Simulation summary

* HgCdSeTe [P$\bar{4}$m2, tetragonal]: PET-OMat-S (machine-learned potential) ΔE$_f$ -0.35 eV atom⁻¹
* GeSiO$_3$ [P2/c, monoclinic]: SevenNet-0 (machine-learned potential) ΔE$_f$ -2.15 eV atom⁻¹
* Cd$_4$HgSe$_2$Te$_3$ [R3m, rhombohedral], P = 4 GPa: r2SCAN average volume per atom 30.3 Å^3/atom
* HgIn$_4$As$_4$Se [R3m, rhombohedral]: HSE06 calculated band gap E$_g$ 0.28 eV
* HgCd$_3$Se$_2$Te$_2$ [R3m, rhombohedral], (10$\bar{1}$0)-plane biaxial strain: -2%: HSE06 strain component in the direction normal to (10$\bar{1}$0) 2.004 %
* ZrPt$_7$ [Fm$\bar{3}$m, cubic], uniaxial strain ε = +3% along [111]: GFN1-xTB (tight binding) energy relative to the unstrained structure 1.170 meV/atom, σ (uniaxial, tension positive) 0.923 GPa
* SrIrPb [P4/nmm], at 4 GPa: PBEsol average volume per atom 24.2 Å^3/atom
* SrCaCu$_4$O$_4$ [I$\bar{4}$m2, tetragonal], shear strain of +4.5% between the [100] and [001] directions: r2SCAN effective mass of electrons 0.34 m_e
* RhCoPtAl [Pmmm, orthorhombic], parallel (FM) spin order: vdW-DF2 (remark: doubtful: it relaxed to a cell whose proportions differ from the given one's by over 8%) N(E) within ~0.4 eV of E$_F$ 1.157 states/eV per atom, spin polarization near the Fermi level -46.71 %, largest local spin magnetic moment μ$_{spin}$ 1.766 μB
* Sn$_7$S$_5$Se$_2$ [C2/m, monoclinic], at the lattice parameters of Cd$_7$S$_5$Se$_2$: PBEsol mean nearest-neighbour distance 2.715 Å, ⟨d$_{NN}$⟩ (Sn site, 6-fold coordination) 2.735 Å
* Cs2Ca2PAs [P4mm]: r2SCAN calculated band gap E$_g$ 1.94 eV
* ScSbS [P4/nmm]: PET-OMat-S (machine-learned potential) average volume per atom 22.0 Å^3/atom
* Nb2Cu [P63/mmc]: mBEEF N(E) within ~0.2 eV of E$_F$ 0.857 states/eV per atom
* wurtzite BP, shear strain of +4.5% between the [1$\bar{1}$00] and [11$\bar{2}$0] directions: GFN1-xTB (tight binding) harmonic mean of the directional hole effective masses 0.303 m_e, energy relative to the unstrained structure 10.75 meV/atom, shearing stress (τ) 6.384 GPa
* V4N3 [I4/mmm], on the lattice of Nb4N3: MS-B86bl N(E) within ~0.2 eV of E$_F$ 0.913 states/eV per atom
* PtNi$_4$ [I4/mmm, tetragonal], moments aligned ferromagnetically: LDA (VWN) magnetization M 0.52 μ_B/atom
* Ga$_4$Al$_2$As$_3$Sb$_3$ [P3m1, trigonal]: MACE-MPA-0 (machine-learned potential) (remark: without LO-TO splitting) ω$_{max}$(Γ) 303 cm⁻¹
* HfPdAgAl [P$\bar{4}$3m, cubic]: PBEsol average volume per atom 16.7 Å^3/atom
* Ag6SeO6 [R-3], +2% biaxial strain in the (11-20) plane: PBEsol N(E) within ~0.4 eV of E$_F$ 0.228 states/eV per atom, energy relative to the unstrained structure 2.212 meV/atom, mean in-plane stress σ$_∥$ (positive = tensile) 1.394 GPa
* SiC [P3m1, trigonal], uniaxial strain ε = +2% along [1$\bar{1}$00]: HSE06 strong-absorption edge at α = 10 × 10⁴ cm⁻¹ 5.698 eV, reflectance at 589 nm 18.52 %, real part of the complex refractive index at 589 nm 2.511, imaginary part of the refractive index at 589 nm 0.000, real part of the complex refractive index at 193 nm 3.659, imaginary part of the refractive index at 193 nm 0.548 [measured: unstrained SiC (β (cubic)): refractive index = 2.63 (at 671 nm, approximate)]
* LaAlTa$_2$O$_8$ [P2, monoclinic]: MACE-MPA-0 (machine-learned potential) ΔE$_f$ -3.15 eV atom⁻¹
* Sr$_2$Sc$_2$O$_5$ [C2/m, monoclinic]: LDA harmonic mean of the directional hole effective masses 1.391 m_e
* MnCoPtAl [F$\bar{4}$3m, cubic], (110)-plane biaxial strain: +0.5%: PBEsol N(E) within ~0.2 eV of E$_F$ 0.234 states/eV per atom, average v$_F$ 6.946 10⁵ m/s, spin polarization near the Fermi level 84.85 %, largest local spin magnetic moment μ$_{spin}$ 3.366 μB, magnetocrystalline anisotropy energy E$_{MCA}$ (positive favors an easy axis) -0.027 meV/atom, magnetocrystalline anisotropy energy density (positive for an easy axis) -0.328 MJ/m³
* Hf4NbS8Te2 [P3m1]: r2SCAN+rVV10 N(E) within ~0.4 eV of E$_F$ 0.283 states/eV per atom, Hill shear modulus 25.34 GPa, E$_{VRH}$ 61.83 GPa, elastic stiffness coefficient c$_{11}$ 133.8 GPa, elastic stiffness coefficient c$_{12}$ 26.44 GPa, elastic stiffness coefficient c$_{13}$ 8.81 GPa